Calculated properties

GGA-PBEsol run on LuMnOTe2 (C2/m, no. 12) finished: density = 8.171 g/cm³, mean distance to the nearest neighbour = 2.406 Å, lattice constant a = 11.62 Å, lattice constant b = 3.788 Å, β of the conventional cell = 95.06 °, mean distance from the Lu site to its 3 nearest neighbours = 2.196 Å
r²SCAN run on TaMo4 (C2/m) finished: volume = 16 Å³/atom